DFT results

Compound, Symmetry, Functional, High-frequency dielectric constant, Phonon contribution to the static permittivity, Index of refraction, Double refraction, sub-bandgap reflectance, High-frequency polarizability α∞ [Å³ per formula unit]
monoclinic Bi3FeO7, "P2_1, No. 4", r2SCAN+U and PBEsol+U, 9.05, 21.8, 3.01, 0.167, 0.251, 26.7